Calculated properties

- hexagonal graphite (C), +3% equibiaxial strain in (0001), other strain components zero: rVV10 (remark: doubtful) frequency of the lowest Γ-point optical mode (negative values denote imaginary frequencies) 36.35 cm-1
- Sn3C3Si2 in P3m1: SevenNet-l3i5 (machine-learned potential) frequency of the lowest Γ-point optical mode (negative values denote imaginary frequencies) 17.13 cm-1
- wurtzite AlSb, biaxial ε_∥ = -1.2%, (0001) plane: DFT-PBE frequency of the lowest Γ-point optical mode (negative values denote imaginary frequencies) 46.82 cm-1
- tetragonal CdPbS2 in P4/mmm, at a pressure of 4 GPa: DFT (LDA) frequency of the lowest Γ-point optical mode (negative values denote imaginary frequencies) 46.45 cm-1
- hexagonal ordered W0.5Mo0.5SSe in P-6m2, -2% strain applied along the [1-100] axis: PBE+D3(BJ) frequency of the lowest Γ-point optical mode (negative values denote imaginary frequencies) 29.53 cm-1
- orthorhombic CsTiOSe in Pmm2: MACE-MPA-0 (machine-learned potential) (remark: doubtful: it relaxed to a cell whose proportions differ from the given one's by over 8%) frequency of the lowest Γ-point optical mode (negative values denote imaginary frequencies) 48.86 cm-1
- rhombohedral SrAl2SnO6 in R32: MACE-MPA-0 (machine-learned potential) frequency of the lowest Γ-point optical mode (negative values denote imaginary frequencies) -229.9 cm-1
- omega-Hf: DFT-PBEsol frequency of the lowest Γ-point optical mode (negative values denote imaginary frequencies) 64.83 cm-1